diamond-cubic Ge (space group Fd-3m), As on Ge's site next to a vacancy of Ge, at the measured lattice, charge 0, spin 1/2, about Cs symmetry, nucleus: Ge with 4 Ge at 2.44 to 2.48 Å, 2.48 Å from the atom with the most spin, mean of 2 alike; DD-PBE0 on HSE06 geometries (remark: probably depends on the cell's size; sensitive to the k-mesh; rough, as it's sensitive to the k-mesh; the isotropic part lacks core polarization); isotropic hyperfine coupling A_iso of the ⁷³Ge nucleus -6.92 MHz; anisotropic ⁷³Ge hyperfine coupling constant b (A∥ = a + 2b) -2.09 MHz
zinc-blende SiGe (space group F-43m), Ga on Si's site next to a vacancy of Si, an ordered alloy, charge 0, spin 1/2, about C1 symmetry, nucleus: Ge with 3 Si at 2.40 to 2.41 Å, with the most spin; PBEsol on HSE06 geometries (remark: the isotropic part lacks core polarization); isotropic hyperfine coupling A_iso of the ⁷³Ge nucleus -81.4 MHz; anisotropic ⁷³Ge hyperfine coupling constant b (A∥ = a + 2b) -10.7 MHz
rutile germania (space group #136), substitutional cadmium on the germanium site (Cd_Ge), charge 0, spin 1, about D2h symmetry, nucleus: Ge with 6 O at 1.84 to 1.91 Å, 3.48 Å from the atom with the most spin, mean of 4 alike; DD-PBE0 on HSE06 geometries (remark: the isotropic part lacks core polarization); isotropic hyperfine coupling A_iso of the ⁷³Ge nucleus 3.28 MHz; anisotropic ⁷³Ge hyperfine coupling constant b (A∥ = a + 2b) -0.16 MHz